Calculated properties

Within rev-vdW-DF2, the band of the antisymmetric C-H stretch of CH2 bonded to two C (mixed with the C-H stretch of CH bonded to two C and Ir; 3 modes per cell) at the reacting site after the step O-H* + Ir(EtCp)(cod) → O-Ir(cod)* + EtCpH (cod = 1,5-cyclooctadiene) on (101)-oriented alpha-cristobalite SiO$_2$ with 4.9 Q3 Si-OH surface sites per nm² (cell covering 1.6 square nanometres) (remark: such values missed their lab check in r2SCAN+rVV10; the product may have lower forms) is found to have an intensity-weighted band centre (harmonic) of 2989 cm^-1.

Within r2SCAN ΔSCF on r2SCAN+rVV10 geometries, a surface Ti atom (bonded to 5 O, and to Cl of the adsorbate; 1.6 Å below the adsorbate-free surface's top heavy atom; one of 2 alike) beside intact adsorbed Si(nPr)Cl3 on OH-terminated anatase TiO$_2$(001) (4.7 terminal OH nm⁻²) (surface concentration Γ = 0.78 nm⁻²) (remark: its lab check passed, but had no case like this; the real surface's full reconstruction is left out; its calibration, in a metal, may not carry over; less sure for a transition metal in a compound) is found to have a Ti 2p3/2 core-level binding energy (CLBE, from the surface's pre-adsorption vacuum level, aligned to one measured peak) of 463.44 eV.

Within hybrid DFT (HSE06), Ti on Al's site next to Y on Al's site in wurtzite AlN [P63mc] (charge 0, spin 1/2, about Cs symmetry, nucleus: N with 3 Al at 1.90 to 1.92 Å, 1 Ti at 2.05 Å and 1 Y at 2.90 Å, 2.05 Å from the atom with the most spin) is found to have a p contribution to the site's PAW-sphere spin magnetisation of 0.006 electrons.

Within DD-PBE0 on HSE06 geometries, Nb on Hf's site next to Zr on Hf's site in monoclinic HfO2 [P21/c] (charge 0, spin 1/2, about C1 symmetry, nucleus: Nb with 7 O at 2.00 to 2.26 Å, part of the defect and with the most spin) (remark: not checked against measurements) is found to have a ⁹³Nb quadrupole coupling constant e²Qq/h of 122 MHz.

The band of the bend of SiH bonded to three Si (6 modes per cell) at the reacting site before the step Si-H* + CoCp2 → Si-C5H5* + CoH(C5H5) on H-saturated Si(100)-2×1 (two H per dimer, one on each Si) (cell covering 1.2 square nanometres) was studied in rev-vdW-DF2 (remark: not checked against measurements), where its I$_{IR}$ per cell (E ⊥ surface) equals 0.7 km/mol.

one H atom on free-standing monolayer H-phase MoS$_2$ with the closest cross-face pair of S vacancies (where it comes down on the surface) was studied in RPBE-D3(0) on r2SCAN+rVV10 geometries, where its net spin magnetic moment μ$_s$ equals 1 Bohr magnetons.

Within hybrid DFT (HSE06), a Ge atom (bonded to 2 Si at 2.38 to 2.39 Å and 2 Ge at 2.42 to 2.44 Å; 3.8 Å from the defect's centre; 2.1 Å into the Si0.5Ge0.5 from the interface) at a Ge vacancy (charge 0; 4.9 Å into the Si0.5Ge0.5 from the interface) in a stack of fully strained Si$_{0.5}$Ge$_{0.5}$ epilayer on (001)-oriented silicon (remark: one small model of the interface) is found to have an IAO-derived net atomic charge q(Ge) in the ground state of -0.04 e.

the reaction Ta(CH3)3Cl2* → Ta(CH2)(CH3)2Cl2* + H* on Al-terminated Al3Ta(110) precovered with 3.6 CH3CH(CH2)CH3 per nm² (1.4 nm² cell) was studied in r2SCAN+rVV10//rev-vdW-DF2 (remark: the same calculation in rev-vdW-DF2 missed its lab check on clean surfaces' barriers; the layer rearranges into a higher form than its reference, and a lower one may exist), where its activation energy from the adsorbed reactant equals 1.56 eV and its transition-state energy referenced to the vapour-phase reactant equals 1.05 eV.

a 6-atom Ti cluster on bare RuAl(110) (unreacted with the surface) was studied in r2SCAN+rVV10 (remark: this method missed its lab check; the slab's magnetism may be an artefact), where its energy change on going from the flat-lying to the heaped or upright form equals 2.31 eV.

Within rev-vdW-DF2, the reaction Mo(PhEt)2* → Mo(PhEt)* + PhEt* on Mo(321) precovered with 0.6 PhEt per nm² (1.67 nm² cell, PhEt: ethylbenzene) is found to have a TS Mo···C distance (bond cleavage) of 3.23 Å, an imaginary frequency of the transition state (magnitude, rigid slab) of 67 cm^-1, a Q$_{ads}$^TS (Bader, net) of -1.53 e and a zero-point energy correction to the forward activation energy of 0.00 eV.

CH$_3$ on the (111) surface of rhodium precovered with 11.9 oxygen atoms per nm² (1.01 nm² of surface per periodic cell) was studied in rev-vdW-DF2 (remark: this method missed its lab check on clean surfaces), where its binding energy to the surface (negative if bound) equals -1.88 eV and its ΔE$_{ads}$ relative to the clean surface (positive = weaker adsorption) equals 0.25 eV.

Within ωB97M-V//ωB97X-D3(BJ), gaseous GaCl2(hmds) (name: (bis(trimethylsilyl)amido)dichlorogallium) is found to have a cation relaxation energy (E$_{relaxed}$ − E$_{neutral}$ geometry) of -0.56 eV.

An O atom (of a hydroxyl; neighbours Ga at 2.10 Å (which has 5 O), In at 2.18 Å (5 O), In at 2.32 Å (6 O); H at 0.976 Å; 0.98 Å from the defect) at interstitial H (charge -1; as a hydroxyl; nearest metals Ga at 2.5 Å, Ga at 2.6 Å, In at 2.6 Å, Ga at 2.8 Å and In at 2.8 Å) in a-In-Ga-O (cation ratio In:Ga = 1:2) was studied in DFT (r2SCAN) (remark: such values missed their lab check; a learned potential made the glass; metals trap two of the electrons, and in HSE06 such forms are almost never as stable as charge +1; includes a lasting rearrangement of the glass), where its ¹⁷O quadrupolar coupling constant C_Q equals -5.76 MHz and its quadrupole asymmetry parameter η equals 0.33.

the dissociation of adsorbed (CH3)2NNH2 into CH3N(CH2)NH2* and H* on Ru(0001) bearing 1.3 2,3-dimethyl-1,3-butadiene per nm² (1.59 nm² cell, dmbd: 2,3-dimethylbutadiene) was studied in optB88-vdW//rev-vdW-DF2 (remark: the same calculation in rev-vdW-DF2 missed its lab check on clean surfaces' barriers), where its activation energy from the adsorbed reactant equals 0.71 eV.

Within ωB97M-V/SMD//B3LYP-D4, INT1 on the aqueous pathway for HF$_2$⁻ scission of the Si–Si bond of the silicon model cluster Si(OH)$_3$–SiF$_3$ (3 further explicit waters, etchant at 1 mol/L, associative path; at this point: adduct) is found to have a Wiberg bond index (WBI) for the Si-Si bond to the departing group of 0.71, an IAO charge on the central Si atom of 1.59 e, a net atomic charge of the leaving Si from IAO population analysis of 1.46 e and a Si-F Wiberg bond order (new bond) of 0.46.

A C atom (bonded to 3 H and O; one of 4 alike) of intact adsorbed Hf(OMe)4 on (111)-oriented TiN with one NH on every N site of the next growth layer (surface concentration Γ = 1.08 nm⁻²) was studied in RPBE ΔSCF on r2SCAN+rVV10 geometries (remark: not checked against measurements; an idealized termination; the hole is probably overscreened in this small cell), where its core-level C 1s binding-energy shift (relative to C bonded to 3 H and O in gaseous Hf(OMe)4, after adding the adsorbate-free surface's work function) equals -3.29 eV.

Within PBEsol (partly with r2SCAN force constants) + T-matrix and Boltzmann transport, a Mg interstitial defect in B3 AlSb (charge state +2, free-carrier scattering neglected, defect concentration 1 × 10²⁰ cm⁻³, T = 300 K, RTA) (remark: the same calculation in r2SCAN missed its lab check on dopants that give free carriers; the defect's scattering is probably a little low) is found to have a phonon frequency at 50% cumulative lattice thermal conductivity of 1.1 THz and a phonon mean free path (MFP) at which cumulative κ reaches 50% of the total of 650 nm.

A Ca–P defect pair ($\mathrm{Ca_{Ga}}$–$\mathrm{P_{N}}$) in wurtzite GaN [No. 186] (charge 0, spin 1/2, about C3v symmetry, nucleus: P with 3 Ga at 2.23 Å and 1 Ca at 2.61 Å, part of the defect and with the most spin) was studied in PBEsol on HSE06 geometries (remark: the isotropic part lacks core polarization; in a test radical the isotropic part was over 25% off the all-electron value), where its isotropic hfcc a(³¹P) equals 99.6 MHz and its ³¹P anisotropic hyperfine coupling constant b (A∥ = a + 2b) equals 194 MHz.

Within rev-vdW-DF2, AlCl3(ad) → AlCl2(ad) + Cl(ad) on Al/Co-terminated CoAl(110) precovered with CH2CHCH2 at 3.3 × 10¹⁴ cm⁻² (0.91 nm² cell) (remark: the barrier may be too high, as the path starts above the reactants' lowest state; the saddle has no imaginary mode on a rigid slab; the layer rearranges into a higher form than its reference, and a lower one may exist) is found to have a TS Al···Cl distance (bond cleavage) of 3.24 Å, a Q$_{ads}$^TS (Bader, net) of -0.12 e and a zero-point energy correction to the forward activation energy of -0.01 eV.

Within r2SCAN on r2SCAN+rVV10 geometries, an N atom (in C7H11NZr; bonded to 2 C and Zr, and to Ga of the surface) of the adsorbed product of the step O-H* + O-Zr(C5H5)(NMe2)2* → (O)2Zr(C5H5)(NMe2)* + HNMe2 (earlier: ZrCp(NMe2)3 binds at O-H and loses NMe2 as HNMe2) on amorphous InGaZnO$_4$ with a surface OH density of 6.9 nm⁻² (surface concentration Γ = 0.86 nm⁻²) (remark: one small patch, and a learned potential made the glass; the surface is metastable, as it has a lower form; the product may have lower forms) is found to have a net Bader charge of the nitrogen atom in the ground state of -1.28 e, a N Bader charge (core-hole state, incl. hole charge) of -1.19 e and a screening electrons gained by the adsorbate with the core hole (Bader count, which overstates charge transfer) of 0.31.

Within r2SCAN with half a core hole, an O atom (neighbours Ga at 1.93 Å (which has 4 O), In at 2.11 Å (5 O), In at 2.21 Å (6 O), In at 2.24 Å (6 O)) in a-In-Ga-O (cation ratio In:Ga = 3:1) (melt-quench model no. 5, without defects, 1 eV smearing, energy calibration from the experimental ZnO peak position) (remark: not checked against measurements; a learned potential made the glass) is found to have an O K-edge XAS peak cross-section (1st of 2 peaks) of 1.15 Mb and a σ$_{abs}$ at O K-edge peak 2 of 2 of 1.13 Mb.

Within HSE06-D3(BJ)//r2SCAN+rVV10, the reaction O-H* + ZnMe2 → O-ZnMe* + CH4 (first ligand exchange) on hydroxylated rutile SnO2(110), with 4.7 terminal OH and 4.7 bridging OH per nm² (1.29 nm² cell) (remark: not checked against measurements; sensitive to the slab's thickness) is found to have an energy of adsorption before reaction, with negative values for bound states of -0.52 eV, an E$_{rxn}$ (separated products vs. separated reactants) of -1.66 eV, a reaction energy from separated reactants to adsorbed products, before desorption of -1.81 eV and a desorption energy of the gas-phase product of 0.16 eV.

Within ωB97M-V//ωB97X-D3(BJ), the electron-attachment-induced cleavage of vapor-phase Nb(CF$_3$)Cl$_4$ into neutral Nb(CF$_3$)Cl$_3$ and the atomic chlorine anion (remark: not checked against measurements) is found to have a thermodynamic threshold (T = 0 K) of -0.62 eV.

a single Cu adatom on 1.5% biaxially tensile-strained Ag(111) was studied in DFT (PBEsol) (remark: the same calculation in r2SCAN+rVV10 missed its lab check on metal adatoms), where its adatom adsorption energy, E$_{ads}$ = E(slab+atom) − E(slab) − E(atom) equals -2.745 eV.

Within LAK on r2SCAN geometries, a Zn atom (bonded to 4 O; 3.14 Å from the defect) at an O vacancy holding two H (charge 0; as two H on metals; the missing O was bonded to 3 In and 1 Zn; nearest metals In at 2.0 Å, Zn at 2.3 Å, In at 2.5 Å, In at 2.5 Å and Zn at 2.6 Å) in amorphous In-Ga-Zn oxide (In:Ga:Zn = 2:1:3) (remark: such values missed their lab check; a learned potential made the glass) is found to have a QCC C_Q for Zn-67 of 41.9 MHz.

OH⁻(aq) cleaving the Ge-Ge bond of GeH-Ge at a corner of a ten-atom germanium cluster capped with H modelling a (111) surface (reactants plus 3 explicit H2O, etchant conc. 1 M, direct non-adduct route) was studied in B3LYP-D4/C-PCM (remark: this method missed its lab check; ωB97M-V's barriers for Ge and SiGe are far above those from measured etch rates), where its increase in Gibbs energy at 25 °C across the pair of points setting the barrier in ωB97M-V equals 128.3 kJ mol⁻¹.

Within TASK, the Ga_As defect near the HfO$_2$-on-GaAs(110) interface (GaAs side of interface 1 (upper (110) face, against HfO$_2$), 5.2 Å deep, coordinated by 4 Ga) (remark: one site in one model; the same calculation in HSE06 missed its lab check) is found to have a (0/-1) charge transition level above the VBM of GaAs of 0.37 eV and a (-1/-2) charge transition level above the VBM of GaAs of 0.56 eV.

Within hybrid DFT (HSE06), a substitutional Ni dopant in cubic C [No. 227] (charge 0, spin 1, about C3v symmetry, nucleus: C with 4 C at 1.51 to 1.55 Å, 2.61 Å from the atom with the most spin, mean of 3 alike) is found to have an A$_{iso}$(¹³C) of 3.86 MHz, a dipolar part of the ¹³C hyperfine interaction, (A∥ − A$_{iso}$)/2 of 0.87 MHz, a site spin magnetisation (Voronoi-cell integration) of 0.010 electrons, a PAW-sphere s spin population of the atom of 0.001 electrons and a p contribution to the site's PAW-sphere spin magnetisation of 0.006 electrons.

Within DFT (r2SCAN), Re on the In site in cubic InP [No. 216] (total magnetic moment 1 μB for q = +1 and 0 μB for q = 0) (remark: from an extrapolated curve; such barriers missed their lab check, and real ones can be far lower) is found to have a hole capture barrier E$_b$ (classical, CCD, initial charge state q = 0) of 0.27 eV.

Within r2SCAN on r2SCAN+rVV10 geometries, 2H-WSe2 (P63/mmc) with Br on 2.08% of the Se sites (6.7×10²⁰ cm⁻³) (bulk layered crystal, periodic array of neutral dopants, at the undoped r2SCAN+rVV10 lattice, no spin-orbit coupling) (remark: not checked against measurements; the sampled k-points may miss some valleys) is found to have a Fermi level position above the CBM (pristine host, same electron density, compensating jellium) of 0.160 eV.

Within DFT (r2SCAN), a Cl–Cl defect pair ($\mathrm{Cl_{O}}$–$\mathrm{Cl_{O}}$) in cubic Cu$_2$O [No. 224] (charge 0, atom: Cu with 1 O at 2.03 Å, 1 Cl at 2.22 Å and 4 Cu at 2.41 to 2.49 Å, part of the defect) is found to have a net Bader charge on Cu in the ground state of 0.40 e and a change in Cu Bader charge relative to the perfect crystal of -0.15 e.

Zr/Cu(100), single adatom at a close-packed step was studied in transition-state theory on r2SCAN+rVV10 (remark: this method missed its lab check on barriers; the adatom is metastable, as it's lower once it enters or rearranges the surface), where its per-path rate constant for hopping along the foot of the step at 25 °C equals 3.6e+07 s⁻¹, its per-path rate constant for hopping along the foot of the step at 100 °C equals 3.4e+08 s⁻¹, its per-path rate constant for hopping along the foot of the step at 250 °C equals 4.5e+09 s⁻¹ and its per-path rate constant for hopping along the foot of the step at 400 °C equals 1.9e+10 s⁻¹.